1. indium gallium oxide (amorphous, 3 In per 1 Ga), O atom (bonded to 4 In; 1.82 Å from the defect) at interstitial H (charge -1; as a hydroxyl; nearest metals In at 2.6 Å, In at 2.6 Å, In at 2.7 Å, In at 2.7 Å and In at 3.1 Å): LAK on r²SCAN geometries (remark: such values missed their lab check; a learned potential made the glass; metals trap two of the electrons, and in HSE06 such forms are almost never as stable as charge +1; includes a lasting rearrangement of the glass) ¹⁷O C_Q -2.46 MHz
2. amorphous phase of In-Ga-Zn-O with 2:3:1 cation stoichiometry, O atom (bonded to 2 Ga and 1 Zn; to 3 Ga without the defect; 3.20 Å from the defect) at an O vacancy with one H 3.9 Å away (charge -1; as H on metal; the missing O was bonded to 1 In, 2 Ga and 1 Zn; the metals nearest to the vacant site are Zn at 1.5 Å, Ga at 1.8 Å, Ga at 2.1 Å, Zn at 2.6 Å and In at 3.6 Å): LAK on r²SCAN geometries (remark: such values missed their lab check; a learned potential made the glass; metals trap two of the electrons, and in HSE06 such forms are almost never as stable as charge +1; the sign means little, as η is near 1) ¹⁷O C_Q 4.34 MHz
3. amorphous phase of In-Ga-Zn-O with 3:1:1 cation stoichiometry, O atom (bonded to 3 In and 1 Ga at 2.06 to 2.32 Å), quenched structure 5, no defects: r²SCAN (remark: such values missed their lab check; a learned potential made the glass) ¹⁷O C_Q -1.37 MHz, ηQ 0.43
4. amorphous phase of In-Ga-Zn-O with 2:1:2 cation stoichiometry, O atom (bonded to 1 In and 2 Zn at 1.92 to 2.05 Å), quenched structure 7, no defects: HSE06 on r²SCAN geometries (remark: such values missed their lab check; a learned potential made the glass) ¹⁷O C_Q 5.29 MHz
5. indium zinc oxide (amorphous, 2 In per 1 Zn), O atom (bonded to 2 In and 2 Zn; 2.73 Å from the defect) at interstitial H (charge +1; as a hydroxyl; nearest metals In at 2.6 Å, In at 2.7 Å, In at 2.8 Å, In at 2.9 Å and In at 3.0 Å): LAK on r²SCAN geometries (remark: such values missed their lab check; a learned potential made the glass) ¹⁷O C_Q -1.93 MHz
6. amorphous InGaZnO4 with a low mass density of 5.24 g cm⁻³, O atom (neighbours Ga at 1.81 Å (which has 4 O), In at 2.06 Å (5 O), In at 2.11 Å (6 O); 2.13 Å from the defect) at an O vacancy (charge +2; the missing O was bonded to 1 In, 1 Ga and 1 Zn; nearest metals Ga at 2.4 Å, In at 2.5 Å, Zn at 2.6 Å, Ga at 2.8 Å and Zn at 3.3 Å): LAK on r²SCAN geometries (remark: such values missed their lab check; a learned potential made the glass) ¹⁷O C_Q 4.79 MHz, ηQ 0.19
7. amorphous phase of In-Ga-Zn-O with 2:1:3 cation stoichiometry, O atom (bonded to 2 In, 1 Ga and 1 Zn; to 1 In, 1 Ga and 1 Zn without the defect; 3.89 Å from the defect) at interstitial H (charge -1; as H on metal; nearest metals Ga at 1.6 Å, Zn at 1.9 Å, Zn at 3.1 Å, In at 3.2 Å and In at 3.3 Å): r²SCAN (remark: such values missed their lab check; a learned potential made the glass; usually not the lowest form at this charge; includes a lasting rearrangement of the glass) ¹⁷O C_Q 3.30 MHz, ηQ 0.48
8. amorphous phase of In-Ga-Zn-O with 5:1:6 cation stoichiometry, O atom (bonded to 2 In and 1 Zn; 2.94 Å from the defect) at an O vacancy (charge 0; the missing O was bonded to 2 In and 1 Ga; nearest metals In at 1.6 Å, Ga at 1.7 Å, In at 2.4 Å, Zn at 3.3 Å and In at 3.6 Å): r²SCAN (remark: such values missed their lab check; a learned potential made the glass; it may ionize in a larger cell) ¹⁷O C_Q 4.17 MHz, ηQ 0.77
9. gallium zinc oxide (amorphous, 1 Ga per 2 Zn), O atom (of a hydroxyl; neighbours Zn at 1.99 Å (which has 4 O), Zn at 2.01 Å (4 O), Zn at 2.03 Å (5 O); H at 0.985 Å; 0.99 Å from the defect) at interstitial H (charge +1; as a hydroxyl; nearest metals Zn at 2.4 Å, Zn at 2.4 Å, Zn at 2.4 Å, Ga at 2.6 Å and Zn at 2.8 Å): LAK on r²SCAN geometries (remark: such values missed their lab check; a learned potential made the glass; includes a lasting rearrangement of the glass) ¹⁷O C_Q -5.53 MHz, ηQ 0.25
10. amorphous In-Zn oxide (In:Zn = 1:5), O atom (bonded to 4 Zn; 3.54 Å from the defect) (the higher in coupling of 2 such) at interstitial H (charge +1; as a hydroxyl; nearest metals Zn at 2.3 Å, Zn at 2.3 Å, Zn at 2.6 Å, Zn at 2.6 Å and Zn at 2.7 Å): LAK on r²SCAN geometries (remark: such values missed their lab check; a learned potential made the glass) ¹⁷O C_Q 2.59 MHz
11. indium gallium oxide (amorphous, 1 In per 5 Ga), O atom (bonded to 2 Ga; 2.85 Å from the defect) at an O vacancy holding one H (charge -1; as H on metal; the missing O was bonded to 3 Ga; nearest metals Ga at 1.8 Å, Ga at 1.8 Å, Ga at 2.0 Å, Ga at 3.3 Å and Ga at 3.6 Å): r²SCAN (remark: such values missed their lab check; a learned potential made the glass; metals trap two of the electrons, and in HSE06 such forms are almost never as stable as charge +1) ¹⁷O C_Q -6.91 MHz, ηQ 0.24
12. gallium zinc oxide (amorphous, 2 Ga per 1 Zn), O atom (bonded to 1 Ga and 3 Zn at 1.83 to 2.04 Å), quenched structure 6, no defects: HSE06 on r²SCAN geometries (remark: such values missed their lab check; a learned potential made the glass) ¹⁷O C_Q -2.64 MHz
13. amorphous In-Ga oxide (In:Ga = 1:1), O atom (bonded to 3 In; 3.53 Å from the defect) at an O vacancy holding one H (charge -1; as H on metal; the missing O was bonded to 3 In and 1 Ga; nearest metals Ga at 1.5 Å, In at 2.4 Å, In at 2.4 Å, In at 2.5 Å and Ga at 3.6 Å): r²SCAN (remark: such values missed their lab check; a learned potential made the glass; it may ionize in a larger cell; metals trap two of the electrons, and in HSE06 such forms are almost never as stable as charge +1) ¹⁷O C_Q 3.28 MHz, ηQ 0.86
14. amorphous phase of In-Ga-Zn-O with 3:2:1 cation stoichiometry, O atom (bonded to 2 In, 1 Ga and 1 Zn; 3.07 Å from the defect) at an O vacancy (charge 0; the missing O was bonded to 1 In, 1 Ga and 1 Zn; nearest metals Zn at 2.1 Å, In at 2.3 Å, Ga at 2.5 Å, Ga at 2.6 Å and Zn at 3.2 Å): LAK on r²SCAN geometries (remark: such values missed their lab check; a learned potential made the glass) ¹⁷O C_Q -2.82 MHz
15. indium gallium oxide (amorphous, 2 In per 1 Ga), O atom (bonded to 2 In and 2 Ga at 1.97 to 2.18 Å), quenched structure 3, no defects: HSE06 on r²SCAN geometries (remark: such values missed their lab check; a learned potential made the glass) ¹⁷O C_Q -2.16 MHz
16. gallium zinc oxide (amorphous, 5 Ga per 1 Zn), O atom (bonded to 2 Ga and 1 Zn; 2.61 Å from the defect) at interstitial H (charge -1; as H on metal; nearest metals Ga at 1.5 Å, Ga at 2.4 Å, Ga at 2.6 Å, Ga at 3.0 Å and Ga at 3.1 Å): HSE06 on r²SCAN geometries (remark: such values missed their lab check; a learned potential made the glass; usually not the lowest form at this charge) ¹⁷O C_Q 5.21 MHz
17. amorphous phase of In-Ga-Zn-O with 10:1:1 cation stoichiometry, O atom (bonded to 3 In and 1 Ga; to 4 In without the defect; 1.72 Å from the defect) at an O vacancy (charge +2; the missing O was bonded to 2 In and 1 Ga; nearest metals Ga at 1.3 Å, In at 2.4 Å, In at 2.5 Å, Zn at 2.9 Å and In at 3.3 Å): LAK on r²SCAN geometries (remark: such values missed their lab check; a learned potential made the glass; includes a lasting rearrangement of the glass) ¹⁷O C_Q 3.60 MHz
18. amorphous phase of In-Ga-Zn-O with 1:3:6 cation stoichiometry, O atom (bonded to 1 In, 1 Ga and 2 Zn; 3.69 Å from the defect) at interstitial H (charge +1; as a hydroxyl; nearest metals Ga at 2.4 Å, Ga at 2.5 Å, Zn at 2.6 Å, Zn at 2.7 Å and Ga at 2.9 Å): r²SCAN (remark: such values missed their lab check; a learned potential made the glass) ¹⁷O C_Q 4.91 MHz, ηQ 0.50
19. amorphous phase of In-Ga-Zn-O with 1:4:1 cation stoichiometry, O atom (bonded to 3 Ga; 3.16 Å from the defect) at interstitial H (charge -1; as a hydroxyl; nearest metals Ga at 2.3 Å, Ga at 2.5 Å, Ga at 2.5 Å, Ga at 2.6 Å and Ga at 2.7 Å): HSE06 on r²SCAN geometries (remark: such values missed their lab check; a learned potential made the glass; it may ionize in a larger cell; metals trap two of the electrons, and in HSE06 such forms are almost never as stable as charge +1) ¹⁷O C_Q 4.80 MHz
20. amorphous In-Ga-Zn oxide (In:Ga:Zn = 5:1:3), O atom (bonded to 2 In and 2 Zn; to 2 In and 1 Zn without the defect; 3.69 Å from the defect) at interstitial H (charge -1; as a hydroxyl; nearest metals Zn at 2.4 Å, Zn at 2.5 Å, In at 2.7 Å, In at 3.0 Å and Zn at 3.1 Å): r²SCAN (remark: such values missed their lab check; a learned potential made the glass; it may ionize in a larger cell; metals trap two of the electrons, and in HSE06 such forms are almost never as stable as charge +1) ¹⁷O C_Q 1.64 MHz, ηQ 0.71
21. indium zinc oxide (amorphous, 5 In per 1 Zn), O atom (bonded to 3 In and 1 Zn; to 3 In without the defect; 3.05 Å from the defect) at an O vacancy (charge 0; the missing O was bonded to 4 In; nearest metals In at 1.9 Å, In at 2.3 Å, In at 2.5 Å, In at 2.7 Å and Zn at 3.1 Å): LAK on r²SCAN geometries (remark: such values missed their lab check; a learned potential made the glass; it may ionize in a larger cell) ¹⁷O C_Q -2.82 MHz
22. amorphous In-Ga-Zn oxide (In:Ga:Zn = 1:1:2), O atom (bonded to 1 In, 1 Ga and 2 Zn at 1.82 to 2.26 Å), defect-free, quenched sample 8: r²SCAN (remark: such values missed their lab check; a learned potential made the glass) ¹⁷O C_Q 4.64 MHz, ηQ 0.38
23. indium zinc oxide (amorphous, 1 In per 2 Zn), O atom (bonded to 2 In and 2 Zn; to 2 In and 1 Zn without the defect; 2.81 Å from the defect) at interstitial H (charge -1; as H on metal; nearest metals In at 1.9 Å, In at 2.0 Å, Zn at 2.8 Å, In at 2.9 Å and Zn at 3.1 Å): HSE06 on r²SCAN geometries (remark: such values missed their lab check; a learned potential made the glass; usually not the lowest form at this charge) ¹⁷O C_Q -1.17 MHz
24. amorphous Ga2O3, O atom (bonded to 3 Ga; to 4 Ga without the defect; 2.73 Å from the defect) at an O vacancy (charge 0; the missing O was bonded to 3 Ga; nearest metals Ga at 1.6 Å, Ga at 1.7 Å, Ga at 1.8 Å, Ga at 3.2 Å and Ga at 3.4 Å): LAK on r²SCAN geometries (remark: such values missed their lab check; a learned potential made the glass) ¹⁷O C_Q 3.98 MHz
25. gallium zinc oxide (amorphous, 1 Ga per 5 Zn), O atom (bonded to 4 Zn; 3.30 Å from the defect) at an O vacancy holding two H (charge 0; as two H on metals; the missing O was bonded to 4 Zn; nearest metals Zn at 2.0 Å, Zn at 2.1 Å, Zn at 2.4 Å, Zn at 2.8 Å and Zn at 2.9 Å): LAK on r²SCAN geometries (remark: such values missed their lab check; a learned potential made the glass; includes a lasting rearrangement of the glass) ¹⁷O C_Q 1.89 MHz
26. amorphous In2O3, O atom (neighbours In at 2.07 Å (which has 5 O), In at 2.12 Å (6 O), In at 2.20 Å (5 O); 2.66 Å from the defect) at interstitial H (charge -1; as H on metal; nearest metals In at 1.8 Å, In at 2.0 Å, In at 2.9 Å, In at 3.1 Å and In at 3.1 Å): HSE06 on r²SCAN geometries (remark: such values missed their lab check; a learned potential made the glass; usually not the lowest form at this charge; includes a lasting rearrangement of the glass; the sign means little, as η is near 1) ¹⁷O C_Q 3.20 MHz, ηQ 0.93
27. indium gallium oxide (amorphous, 1 In per 2 Ga), O atom (bonded to 1 In and 2 Ga; 3.10 Å from the defect) (the higher in coupling of 2 such) at an O vacancy (charge 0; the missing O was bonded to 2 In and 1 Ga; nearest metals Ga at 1.4 Å, In at 2.1 Å, In at 2.5 Å, Ga at 2.9 Å and Ga at 3.3 Å): HSE06 on r²SCAN geometries (remark: such values missed their lab check; a learned potential made the glass) ¹⁷O C_Q 4.45 MHz
28. amorphous phase of In-Ga-Zn-O with 1:3:2 cation stoichiometry, O atom (bonded to 2 In and 1 Ga; to 1 In and 2 Ga without the defect; 2.47 Å from the defect) at interstitial H (charge -1; as H on metal; nearest metals In at 1.8 Å, In at 2.3 Å, Ga at 2.4 Å, Ga at 2.7 Å and Ga at 3.1 Å): r²SCAN (remark: such values missed their lab check; a learned potential made the glass; usually not the lowest form at this charge; includes a lasting rearrangement of the glass) ¹⁷O C_Q 4.67 MHz, ηQ 0.35
29. indium zinc oxide (amorphous, 1 In per 1 Zn), O atom (bonded to 1 In and 2 Zn; 1.98 Å from the defect) at interstitial H (charge -1; as a hydroxyl; nearest metals Zn at 2.5 Å, In at 2.6 Å, In at 2.8 Å, Zn at 2.8 Å and In at 3.5 Å): HSE06 on r²SCAN geometries (remark: such values missed their lab check; a learned potential made the glass; it may ionize in a larger cell; metals trap two of the electrons, and in HSE06 such forms are almost never as stable as charge +1; includes a lasting rearrangement of the glass) ¹⁷O C_Q 3.50 MHz
30. indium zinc oxide (amorphous, 1 In per 3 Zn), O atom (bonded to 1 In and 4 Zn; to 1 In and 3 Zn without the defect; 3.74 Å from the defect) at an O vacancy holding one H (charge -1; as H on metal; the missing O was bonded to 1 In and 3 Zn; nearest metals Zn at 1.9 Å, Zn at 2.1 Å, Zn at 2.1 Å, In at 2.2 Å and Zn at 3.1 Å): LAK on r²SCAN geometries (remark: such values missed their lab check; a learned potential made the glass; it may ionize in a larger cell; metals trap two of the electrons, and in HSE06 such forms are almost never as stable as charge +1; the sign means little, as η is near 1) ¹⁷O C_Q -1.39 MHz